{"compound": "α-quartz SiO2(10-10) with 7.6 vicinal silanols per nm²", "system": "etch step (*O)3Si(OH) + HF(g) → (*O)3SiF + H2O(g) (HF replacing OH), 1.31 nm² cell", "method": "r2SCAN+rVV10", "remark": "this method missed its lab check on barriers", "ΔE‡ relative to the adsorbed reactants [eV]": 1.21, "barrier height relative to the separated reactants [eV]": 0.52, "ΔE‡_rev (adsorbed products → TS) [eV]": 1.35}